DFT results

With r²SCAN+rVV10, we obtain for KSn2Br6 in C2/m a basal spacing of the crystal of 8.81 Å and a d$_{min}$ (interlayer, atom to atom) of 3.25 Å. Calculations on IrPdTe$_{4}$ in No. 10 with r²SCAN+rVV10 yield a basal spacing of the crystal of 5.29 Å and a d$_{min}$ (interlayer, atom to atom) of 3.24 Å. Calculations on Ca$_{2}$NiSi in No. 160 with r²SCAN+rVV10 yield a basal spacing of the crystal of 7.55 Å and a d$_{min}$ (interlayer, atom to atom) of 4.34 Å. Calculations on Al$_{2}$BaSr$_{2}$ in No. 36 with r²SCAN+rVV10 yield a basal spacing of the crystal of 12.97 Å and a d$_{min}$ (interlayer, atom to atom) of 4.52 Å.